When strontium molybdenum carbide (SrMo8C9) in R3m (widely separated impurity pair) is calculated with r2SCAN-L, the N(E) within ~0.4 eV of EF is 0.488 states/eV per atom.

We ran HSE06 on In5P3Sb2 in Imm2 and found that its calculated bandgap is 0.24 eV.

When Mg3ZnS3Te in Pmm2 is calculated with B1WC, the calculated bandgap is 2.24 eV.

When the (11-20) surface of Ir2RhCo3 in P3m1 (3.9 Å film) is calculated with PBEsol, the magnetic moment is 0.87 μB per atom.

When Ga6S6TeSe2 in C2/m is calculated with rev-vdW-DF2, the D_calc is 4.840 g/cc, the average nearest-neighbour interatomic distance is 2.443 Å, the lattice parameter along the a axis is 6.288 Å, the length of lattice vector b is 10.88 Å, the c is 9.224 Å and the ∠(a, c) of the conventional cell is 103.0 deg.

When a (1 1 1) slab of calcium magnesium oxide (Ca6Mg2O) in Fm-3m (5.8 Å thin film) is calculated with PBEsol (remark: doubtful), the N(E) within ~0.2 eV of EF is 1.085 states/eV per atom.

We ran TPSSh on Zn2YIn3Ge2N8 in C2 and found that its median energy of optical transitions is 6.625 eV.

We ran r2SCAN on a neutral Co-on-Al antisite (site 2 of 2) in TiCo4Al3 in I4/mmm (32-atom cell) and found that its average outward relaxation of the first-neighbor shell around the defect is -0.036 Å and its maximum host-atom displacement is 0.042 Å.